crystal, space group, theory, result
CuAuSb2, "P-3m1, no. 164", PET-OMat-S (machine-learned potential), Voigt–Reuss–Hill shear modulus 18.40 GPa; Hill-averaged Young's modulus 51.15 GPa; second-order elastic constant C11 101.8 GPa; second-order elastic constant C12 69.94 GPa; second-order elastic constant C13 56.75 GPa; second-order elastic constant C33 126.0 GPa
In7P2As5, "R3m, no. 160", PET-OMat-S (machine-learned potential), Voigt–Reuss–Hill shear modulus 27.28 GPa; Hill-averaged Young's modulus 69.38 GPa; second-order elastic constant C11 92.49 GPa; second-order elastic constant C12 31.95 GPa; second-order elastic constant C13 26.73 GPa; second-order elastic constant C33 100.1 GPa
InScO3, "Pna21, no. 33", MACE-MPA-0 (machine-learned potential), Voigt–Reuss–Hill shear modulus 73.92 GPa; Hill-averaged Young's modulus 192.6 GPa; ω_max(Γ) of the simulation cell 598.7 cm^-1; mixing enthalpy with respect to Pbcn In2O3 and Pbcn Sc2O3 17.84 meV per atom; νH 0.303; longitudinal acoustic velocity (polycrystalline average) 6.797 km/s
W3GeSi5, Fmm2, PET-OMat-S (machine-learned potential), Voigt–Reuss–Hill shear modulus 151.1 GPa; Hill-averaged Young's modulus 364.5 GPa; νH 0.206; longitudinal acoustic velocity (polycrystalline average) 6.355 km/s; S-wave velocity of the polycrystalline material 3.865 km/s; Debye temperature (elastic) 528.1 K
H4MgCdO4, C2/m, SevenNet-0+D3(BJ) (machine-learned potential), Voigt–Reuss–Hill shear modulus 24.88 GPa; Hill-averaged Young's modulus 64.73 GPa; ω_max(Γ) of the simulation cell 3772 cm^-1; mixing enthalpy with respect to P-3m1 H2CdO2 and P-3m1 H2MgO2 8.185 meV per atom; νH 0.301
Ti2Ni2GeSi, P21/m, PET-OMat-S (machine-learned potential), Voigt–Reuss–Hill shear modulus 80.28 GPa; Hill-averaged Young's modulus 206.3 GPa; νH 0.285; longitudinal acoustic velocity (polycrystalline average) 6.462 km/s; S-wave velocity of the polycrystalline material 3.543 km/s; Debye temperature (elastic) 492.9 K
NbTi7C4, "R3m, no. 160", GFN1-xTB (tight binding), Voigt–Reuss–Hill shear modulus 89.20 GPa; Hill-averaged Young's modulus 233.0 GPa; second-order elastic constant C11 316.2 GPa; second-order elastic constant C12 143.9 GPa; second-order elastic constant C13 134.9 GPa; second-order elastic constant C33 342.5 GPa
ScGaGeSiO7, P1, SevenNet-l3i5 (machine-learned potential), Voigt–Reuss–Hill shear modulus 55.29 GPa; Hill-averaged Young's modulus 146.1 GPa; ω_max(Γ) of the simulation cell 1015 cm^-1; νH 0.321; longitudinal acoustic velocity (polycrystalline average) 7.036 km/s; S-wave velocity of the polycrystalline material 3.613 km/s